| Formula | Symmetry | System | Theory | SOC-included HSE06 gap of the input bands [eV] |
|---|---|---|---|---|
| defect chalcopyrite HgGa2Te4 | I-4 | - | r²SCAN's bands fitted to HSE06's (with spin-orbit coupling) | 1.25 |
| K3SbSe4 | R3c | - | r²SCAN's bands fitted to HSE06's (with spin-orbit coupling) | 2.33 |
| ordered Cd0.5Zn0.5Se0.5S0.5 | R3m | - | r²SCAN's bands fitted to HSE06's (with spin-orbit coupling) | 2.20 |
| kermesite (Sb2OS2) | P-1 | - | r²SCAN's bands fitted to HSE06's (with spin-orbit coupling) | 1.90 |
| TlUO8HSe2 | P2_1/c | - | r²SCAN's bands fitted to HSE06's (with spin-orbit coupling) | 3.63 |
| chalcopyrite CdSiAs2 | - | - | r²SCAN's bands fitted to HSE06's (with spin-orbit coupling) | 1.64 |
| In2CaO4 | Fd-3m | - | r²SCAN's bands fitted to HSE06's (with spin-orbit coupling) | 3.56 |
| BiLuTe3 | R3m | - | r²SCAN's bands fitted to HSE06's (with spin-orbit coupling) | 0.10 |
| GaCuSr2O3S | P4/nmm | - | r²SCAN's bands fitted to HSE06's (with spin-orbit coupling) | 2.17 |
| ZnGeAsP | I2_12_12_1 | - | r²SCAN's bands fitted to HSE06's (with spin-orbit coupling) | 1.59 |
| ordered Mg0.75Cd0.25Te | P-4m2 | temperature: 600, bands: hse06, carriers: electrons, doping: 19 | r²SCAN's bands fitted to HSE06's (with spin-orbit coupling) | 2.50 |
| Ga2SbP | I-42d | temperature: 300, bands: hse06, carriers: electrons, doping: 19 | r²SCAN's bands fitted to HSE06's (with spin-orbit coupling) | 1.52 |
| Cu2Zn3As4O16 | P1 | - | r²SCAN's bands fitted to HSE06's (with spin-orbit coupling) | 2.03 |
| ilmenite-type VCuO3 | R-3 | - | r²SCAN's bands fitted to HSE06's (with spin-orbit coupling) | 1.55 |
| ZnBa2Si2O7 | C2/c | - | r²SCAN's bands fitted to HSE06's (with spin-orbit coupling) | 5.91 |
| Ag3AuTe2 | I4132 | - | r²SCAN's bands fitted to HSE06's (with spin-orbit coupling) | 0.44 |
| spinel Sc2MgTe4 | - | - | r²SCAN's bands fitted to HSE06's (with spin-orbit coupling) | 0.81 |
| half-Heusler SnPdHf | - | - | r²SCAN's bands fitted to HSE06's (with spin-orbit coupling) | 0.57 |
| ordered CuIn0.5Ga0.5S2 | I-42m | - | r²SCAN's bands fitted to HSE06's (with spin-orbit coupling) | 1.42 |
| cristobalite-type BAsO4 | I-4 | - | r²SCAN's bands fitted to HSE06's (with spin-orbit coupling) | 6.83 |
| rocksaline MoMgN2 | - | - | r²SCAN's bands fitted to HSE06's (with spin-orbit coupling) | 1.24 |
| BeCd3Te4 | P-43m | - | r²SCAN's bands fitted to HSE06's (with spin-orbit coupling) | 1.80 |
| tetragonal chalcocite (Cu2S) | - | - | r²SCAN's bands fitted to HSE06's (with spin-orbit coupling) | 1.46 |
| 1T-SnSe2 | P-3m1 | - | r²SCAN's bands fitted to HSE06's (with spin-orbit coupling) | 1.07 |